Computed values

low-density amorphous InGaZnO4 (5.24 g/cm³), O atom (bonded to 2 In and 1 Ga; 3.69 Å from the defect) at an O vacancy holding one H (charge -1; as H on metal; the missing O was bonded to 2 Ga and 1 Zn; nearest metals Ga at 1.4 Å, Ga at 1.4 Å, Zn at 1.9 Å, Ga at 3.8 Å and In at 3.8 Å) by HSE06 on r²SCAN geometries (remark: such values missed their lab check; a learned potential made the glass; metals trap two of the electrons, and in HSE06 such forms are almost never as stable as charge +1) => electric quadrupole coupling constant C_Q of the O-17 nucleus 5.52 MHz